Calculated properties

Calculations on Na<sub>2</sub>Tl<sub>2</sub>V<sub>2</sub>O<sub>7</sub> (space group P-3, trigonal) with DFT-r2SCAN yield a calculated minimum direct band gap of 2.27 eV.
With DFT-HSE06, we obtain for BaSrInO<sub>3</sub>Cl (space group P4/nmm, tetragonal) a calculated minimum direct band gap of 4.64 eV and a calculated E<sub>gap</sub> with SO coupling of 3.78 eV.
Calculations on a neutral Hg vacancy in RaHgTe2 (space group I4/mcm) with r2SCAN+rVV10 yield a net moment change per monovacancy (ΔM<sub>vac</sub>) of 1.78 μ_B.
Calculations on a (100)-oriented CuH<sub>2</sub>S<sub>4</sub> surface (space group C2/m, monoclinic) with r2SCAN+rVV10 yield a surface energy of 0.23 J/m^2.
Calculations on TlTi<sub>3</sub>S<sub>6</sub> (space group C2/m, monoclinic) with DFT-r2SCAN yield a heat of formation of -1.35 eV atom⁻¹.
With r2SCAN+rVV10, we obtain for CsScHf<sub>3</sub>Se<sub>8</sub> (space group P-3m1, trigonal) a magnetic moment of 0.00 Bohr magnetons per atom.
With DFT-r2SCAN, we obtain for ZrNiSi (space group Pnma, orthorhombic) an average volume per atom of 14.8 A^3/atom.
With DFT-r2SCAN, we obtain for GaAlO<sub>3</sub> (space group Pna2<sub>1</sub>, orthorhombic) a high-frequency dielectric constant of 3.43, a wavenumber of the lowest optical phonon at the Γ point of 96 cm^-1 and a wavenumber of the highest vibrational mode at the Brillouin zone center with TO–LO splitting of 882 cm^-1.
Calculations on Sc<sub>7</sub>Pd<sub>39</sub>BeAlSn<sub>8</sub> (space group Imm2, orthorhombic) (pair: Be Pd) with a learned potential, in random cells that it relaxed and DFT didn't yield an ordering energy ΔE<sub>ord</sub> from a machine-learned interatomic potential, in cells optimised with that potential and not with DFT of 6 meV/atom.
Calculations on Pb2BeSi2O7 (space group P-421m) with DFT-r2SCAN (remark: without LO-TO splitting) yield a highest-frequency Γ mode without LO–TO splitting of 1012 cm^-1.
With DFT-r2SCAN, we obtain for a (312)-oriented HfZr<sub>2</sub>N<sub>4</sub> surface (space group I-42d, tetragonal) a surface energy of 2.01 J/m^2.
Calculations on Ge<sub>6</sub>Si<sub>3</sub>P<sub>4</sub>S<sub>12</sub> (space group P-43m, cubic) with DFT-r2SCAN yield a G-modulus of 2 GPa and a Young's modulus of 7 GPa.